At the optB88-vdW//r2SCAN+rVV10 level, the reaction Ru(tmm)(CO)3 → Ru(tmm)(CO)2* + CO* (Ru(tmm)(CO)3 = tricarbonyl(trimethylenemethane)ruthenium) at a full inhibitor layer of benzoic acid (bound by PhCOOH → C7H5O2* + ½ H2; 5.6 per nm²) on bare TiN(100) (1.78 nm² cell) (remark: not checked against measurements; a surface atom is drawn up, over an unknown barrier; from a constrained structure, not a true saddle) shows an apparent activation energy relative to the separated reactants of 6.47 eV, a barrier height measured from the adsorbed state of 6.99 eV and a TS energy on the inhibited surface relative to that on the uninhibited surface, each at its best site of 7.04 eV. According to transition-state theory on rev-vdW-DF2//r2SCAN+rVV10, the reaction Hf(NEtMe)4 → HfC12H32N4(H)* (in which the surface's O-H bond parts, with what it took from the surface in brackets; Hf(NEtMe)4 = tetrakis(ethylmethylamido)hafnium) at a full inhibitor layer of butylphosphonic acid (bound by BuPO3H2 + OH* → PC4H10O3* + H2O; 3.3 per nm²) on non-crystalline HfO₂ with 6.7 surface OH groups per square nanometer (1.19 nm² periodic slab, gas held at 10 Pa) (remark: not checked against measurements; an unconfirmed saddle; one patch of a glass that a learned potential made; the product can fall back, so it assumes a further step that takes 1 s; with estimated vibrations) has a lg(r_net / s⁻¹) per site, competing pathways excluded, T = 150 °C of -21.2, a lg(r_net / s⁻¹) per site, competing pathways excluded, T = 250 °C of -20.6 and a lg(r_net / s⁻¹) per site, competing pathways excluded, T = 350 °C of -20.2. At the rev-vdW-DF2//r2SCAN+rVV10 level, the reaction Si-H* + Ru(tmm)(CO)3 → Si-Ru(CO)3(tmm·H)* (Ru(tmm)(CO)3 = tricarbonyl(trimethylenemethane)ruthenium) at a full inhibitor layer of butanethiol (bound by BuSH + NH2* → C4H9S* + NH3; 3.4 per nm²) on NH₂/H-terminated Si(100)-(2×1) (one of each per dimer, all NH₂ on the same side of the dimer row) (A = 1.18 nm² per cell) (remark: not checked against measurements; an unconfirmed saddle) shows an apparent activation energy relative to the separated reactants of 1.33 eV, a barrier height measured from the adsorbed state of 1.74 eV and a TS energy on the inhibited surface relative to that on the uninhibited surface, each at its best site of 0.10 eV. At the transition-state theory on optB88-vdW//r2SCAN+rVV10 level, the reaction MoCl5 → MoCl4(Cl)* + Cl* (in which the surface's Si-Cl bond parts, with what it took from the surface in brackets) on (101) face of α-cristobalite (SiO₂) bearing 4.9 chlorine atoms per square nanometer (1.63 nm² periodic slab, gas held at 10 Pa) (remark: r2SCAN+rVV10 missed its lab check on sticking probabilities) shows an Arrhenius activation energy at 250 °C, relative to the adsorbed state of 1.34 eV, a base-10 logarithm of the unimolecular rate constant from the adsorbed state in s⁻¹ at 250 °C of -1.2, a lg(k_rev/s⁻¹), T = 250 °C of -1.5 and a log10 of the forward rate per site in s⁻¹ at 250 °C, ignoring the reverse reaction of -10.0. At the transition-state theory on rev-vdW-DF2//r2SCAN+rVV10 level, bis(ethylcyclopentadienyl)ruthenium adsorbed on a full inhibitor layer of imidazole (bound by imidazole → C3H3N2* + ½ H2; 4.4 per nm²), less one molecule per cell, on clean Ru(0001) (1.57 nm² periodic slab, gas held at 10 Pa) (remark: not checked against measurements; with estimated vibrations) shows a log10 of the equilibrium fractional coverage by the intact molecule at 250 °C, ignoring reactions of -7.5. According to transition-state theory on optB88-vdW//r2SCAN+rVV10, bis(ethylbenzene)molybdenum adsorbed on a full inhibitor layer of aniline (bound by aniline → C6H6N* + ½ H2; 2.7 per nm²) on clean W(110) (A = 1.48 nm² per cell) (remark: not checked against measurements; a structure isn't fully relaxed; with estimated vibrations) has an Arrhenius parameter Ea of molecular desorption at 250 °C of 1.06 eV, a log10(k_des/s⁻¹) for molecular desorption at 150 °C of 5.8, a log10(k_des/s⁻¹) for molecular desorption at 250 °C of 8.3 and a log10(k_des/s⁻¹) for molecular desorption at 350 °C of 9.9. At the transition-state theory on r2SCAN+rVV10 level, tricarbonyl(1,3-cyclohexadiene)ruthenium adsorbed on a full inhibitor layer of butanethiol (bound by BuSH → C4H9S* + ½ H2; 6.1 per nm²), less one molecule per cell, on clean Cu(111) (A = 1.48 nm² per cell) (remark: not checked against measurements; with estimated vibrations) shows a log10(k_des/s⁻¹) for molecular desorption at 150 °C of 12.2.